According to MS-B86bl, the point defect Co_Ni in NiAlGe [F-43m, no. 216] (1-in-8 replacement) (remark: doubtful: it includes the strain energy of another functional's geometry) has an energy of substitution of 0.46 eV.